Calculated properties

When adsorbed CF2C(O)CC(CF3)O on Ir(211) is calculated with rev-vdW-DF2, the q_ads (Bader) is -0.82 e, the adsorption-induced work function shift Δφ for a surface area of 1.82 nm² per adsorbate is 0.48 eV and the highest unscaled harmonic adsorbate frequency ω_max is 1641 cm⁻¹.
We ran r²SCAN+rVV10 on O3 on clean β-Si3N4(0001) (molecular adsorbate, areal density 0.67 nm⁻²) (remark: the surface is metastable, as it has a lower form; at best metastable, as a reacted form is lower in r2SCAN+rVV10) and found that its adsorbate net charge from Bader analysis is -1.63 e, its vacuum level shift ΔE_vac due to adsorption is 0.30 eV and its absolute value of the Hirshfeld magnetic moment on the adsorbate is 0.12 Bohr magnetons.
We ran rev-vdW-DF2 on CH3CH2CH2* on Co/Si-terminated CoSi2(110) and found that its q_ads (Bader) is -0.58 e, its adsorption-induced work function shift Δφ for a surface area of 1.21 nm² per adsorbate is -0.43 eV and its highest unscaled harmonic adsorbate frequency ω_max is 3017 cm⁻¹.
When H2O2 on Si(100)-(2×1) bearing a NH2–H pair on every dimer in the same-side (non-alternating) arrangement along the row (molecular adsorbate, areal density 0.85 nm⁻²) is calculated with r²SCAN+rVV10 (remark: at best metastable, as a reacted form is lower in r2SCAN+rVV10), the adsorbate net charge from Bader analysis is -0.08 e and the vacuum level shift ΔE_vac due to adsorption is 0.07 eV.
We ran rev-vdW-DF2 on adsorbed CH3N(CH3)CHC(CH2)O on the Ni-terminated (100) surface of δ-Ni2Si (axis convention b < a < c) and found that its q_ads (Bader) is -0.50 e, its adsorption-induced work function shift Δφ for a surface area of 1.05 nm² per adsorbate is -0.83 eV and its highest unscaled harmonic adsorbate frequency ω_max is 3099 cm⁻¹.
When BuSH adsorbed on Ru(0001), with a full layer of H in fcc hollows (molecular adsorbate, areal density 0.99 nm⁻²) is calculated with r²SCAN+rVV10, the adsorbate net charge from Bader analysis is 0.07 e and the work function change upon adsorption is -0.54 eV.
We ran rev-vdW-DF2 on Mo(CH3C(CH2)(CH3)N)((CH3)3CN) adsorbed on Mo(321) and found that its q_ads (Bader) is -1.71 e, its adsorption-induced work function shift Δφ for a surface area of 1.67 nm² per adsorbate is -0.65 eV and its highest unscaled harmonic adsorbate frequency ω_max is 3011 cm⁻¹.
We ran rev-vdW-DF2 on SiI adsorbed on Si-terminated tetragonal MoSi2(112) precovered with 7.3 Si per nm² (1.24 nm² cell) (remark: the surface itself rearranges; the layer rearranges into a lower form than its reference; an adsorbed state may be short-lived; the search may have missed a lower arrangement of the layer) and found that its q_ads (Bader) is -0.01 e, its adsorption-induced work function change is 0.40 eV and its highest unscaled harmonic adsorbate frequency ω_max is 295 cm⁻¹.